Computed values

At the TASK level, B substituting for C close to the interface between SiO2 and 4H-SiC(11-20) (4H-SiC side, 2.2 Å from interface no. 1) (remark: one site in one model; one charge is only metastable; includes a wider rearrangement of the stack; the same calculation in HSE06 missed its lab check) shows an ε(+3/+2) − E_VBM, 4H-SiC of -0.23 eV and an ε(+2/+1) − E_VBM, 4H-SiC of -0.31 eV.